La2WO6 (P212121)
functional: r²SCAN
n (E ∥ a): 2.118
index of refraction for b-polarized light: 2.085
refractive index for polarisation parallel to the c-axis: 2.093

Lu5O12Y3 (I2_12_12_1, orthorhombic)
functional: r²SCAN
n (E ∥ a): 1.954
index of refraction for b-polarized light: 1.955
refractive index for polarisation parallel to the c-axis: 1.956

defect chalcopyrite HgGa2Se4 (I-4)
functional: r2SCAN and r2SCAN+rVV10
ordinary index of refraction no (E ⊥ c): 2.777
refractive index for polarisation parallel to the c-axis: 2.716

AgGaGeSe4 (I-4, tetragonal)
functional: r²SCAN
ordinary index of refraction no (E ⊥ c): 2.774
refractive index for polarisation parallel to the c-axis: 2.783

AlInS3 (Cmc2_1, orthorhombic)
functional: r2SCAN and r2SCAN+rVV10
n (E ∥ a): 2.405
index of refraction for b-polarized light: 2.181
refractive index for polarisation parallel to the c-axis: 2.413

AlN7O2Si5Sr (P1, triclinic)
functional: r²SCAN
RI for light linearly polarised in the direction θ = 53° (from z), φ = 87° (from x): 1.875
RI for light linearly polarised in the direction θ = 52° (from z), φ = −39° (from x): 1.904
RI for light linearly polarised in the direction θ = 60° (from z), φ = −157° (from x): 1.917

AlLa3S6 (Cmc2_1, orthorhombic)
functional: r²SCAN
n (E ∥ a): 2.361
index of refraction for b-polarized light: 2.327
refractive index for polarisation parallel to the c-axis: 2.375

BaP2SrZn (Cmc2_1, orthorhombic)
functional: r2SCAN and r2SCAN+rVV10
n (E ∥ a): 2.960
index of refraction for b-polarized light: 2.923
refractive index for polarisation parallel to the c-axis: 2.968

WOF4 (I4)
functional: r2SCAN and r2SCAN+rVV10
ordinary index of refraction no (E ⊥ c): 1.567
refractive index for polarisation parallel to the c-axis: 1.763

hexagonal GaO3Y (P6_3cm, hexagonal)
functional: r²SCAN
ordinary index of refraction no (E ⊥ c): 1.974
refractive index for polarisation parallel to the c-axis: 1.979

AlAsIn2Se3 (Cm, monoclinic)
functional: r2SCAN and r2SCAN+rVV10
RI for light linearly polarised in the direction θ = 70° (from z), φ = 0° (from x): 2.667
index of refraction for b-polarized light: 2.700
RI for light linearly polarised in the direction θ = 20° (from z), φ = 180° (from x): 2.744

lithium phosphate monobasic (LiH2PO4) (Pna2_1, orthorhombic)
functional: r²SCAN
n (E ∥ a): 1.485
index of refraction for b-polarized light: 1.502
refractive index for polarisation parallel to the c-axis: 1.500

barium indate (Ba2In2O5) (Pmm2, orthorhombic)
functional: r²SCAN
n (E ∥ a): 2.116
index of refraction for b-polarized light: 2.150
refractive index for polarisation parallel to the c-axis: 2.020

Ca4YO(BO3)3 (Cm)
functional: r²SCAN
RI for light linearly polarised in the direction θ = 26° (from z), φ = 180° (from x): 1.716
index of refraction for b-polarized light: 1.745
RI for light linearly polarised in the direction θ = 64° (from z), φ = 0° (from x): 1.753
lab value: Ca4YO(BO3)3 (Cm): refractive index 1.6844 (single crystal, at 1061 nm, least principal value, Nd-doped)

Sr3Ga3Ge2SbO14 (P321)
functional: r²SCAN
ordinary index of refraction no (E ⊥ c): 1.793
refractive index for polarisation parallel to the c-axis: 1.819

AsBaCa2Sb (P4mm, tetragonal)
functional: r2SCAN and r2SCAN+rVV10
ordinary index of refraction no (E ⊥ c): 2.522
refractive index for polarisation parallel to the c-axis: 2.431

AlInSe3 (Cmc2_1, orthorhombic)
functional: r2SCAN and r2SCAN+rVV10
n (E ∥ a): 2.679
index of refraction for b-polarized light: 2.403
refractive index for polarisation parallel to the c-axis: 2.689

AgBO4Si (I-4, tetragonal)
functional: r²SCAN
ordinary index of refraction no (E ⊥ c): 1.744
refractive index for polarisation parallel to the c-axis: 1.728

CuGaSiSe4 (I-4)
functional: r²SCAN
ordinary index of refraction no (E ⊥ c): 2.722
refractive index for polarisation parallel to the c-axis: 2.750

AgAlO4Si (I-4, tetragonal)
functional: r²SCAN
ordinary index of refraction no (E ⊥ c): 1.685
refractive index for polarisation parallel to the c-axis: 1.681

Be3O4Zn (I-42m, tetragonal)
functional: r²SCAN
ordinary index of refraction no (E ⊥ c): 1.805
refractive index for polarisation parallel to the c-axis: 1.801

Li3VO4·8H2O (P1, triclinic)
functional: r2SCAN and r2SCAN+rVV10
RI for light linearly polarised in the direction θ = 5° (from z), φ = −57° (from x): 1.532
RI for light linearly polarised in the direction θ = 86° (from z), φ = 164° (from x): 1.541
RI for light linearly polarised in the direction θ = 87° (from z), φ = 74° (from x): 1.550

chalcopyrite As2BeSi
functional: r²SCAN
ordinary index of refraction no (E ⊥ c): 3.099
refractive index for polarisation parallel to the c-axis: 3.115

magnesium telluride (MgTe) (R3m, rhombohedral)
functional: r2SCAN and r2SCAN+rVV10
ordinary index of refraction no (E ⊥ c): 2.224
refractive index for polarisation parallel to the c-axis: 2.236

defect chalcopyrite mercury gallium telluride
functional: r2SCAN and r2SCAN+rVV10
ordinary index of refraction no (E ⊥ c): 3.180
refractive index for polarisation parallel to the c-axis: 3.144

BaBeFO4P (Cc, monoclinic)
functional: r²SCAN
RI for light linearly polarised in the direction θ = 2° (from z), φ = 180° (from x): 1.644
index of refraction for b-polarized light: 1.645
RI for light linearly polarised in the direction θ = 88° (from z), φ = 0° (from x): 1.647
lab value: BaBeFO4P (babefphite, I41/amd): refractive index 1.629 (at 589 nm, in the basal plane)

NaPSn (P6_3mc, hexagonal)
functional: r²SCAN
ordinary index of refraction no (E ⊥ c): 3.189
refractive index for polarisation parallel to the c-axis: 2.581

CuZn2InSe4 (I-42m)
functional: r²SCAN
ordinary index of refraction no (E ⊥ c): 2.866
refractive index for polarisation parallel to the c-axis: 2.817

Cu2MgS2Se2Si (Fmm2, orthorhombic)
functional: r²SCAN
n (E ∥ a): 2.501
index of refraction for b-polarized light: 2.557
refractive index for polarisation parallel to the c-axis: 2.638

CdHgMg2Se4 (I-42m, tetragonal)
functional: r²SCAN
ordinary index of refraction no (E ⊥ c): 2.431
refractive index for polarisation parallel to the c-axis: 2.392

Ag2BaGeS2Se2 (C2, monoclinic)
functional: r2SCAN and r2SCAN+rVV10
RI for light linearly polarised in the direction θ = 60° (from z), φ = 0° (from x): 2.428
RI for light linearly polarised in the direction θ = 30° (from z), φ = 180° (from x): 2.586
index of refraction for b-polarized light: 2.659

O11Pb9Ti (P4, tetragonal)
functional: r²SCAN
ordinary index of refraction no (E ⊥ c): 2.552
refractive index for polarisation parallel to the c-axis: 2.338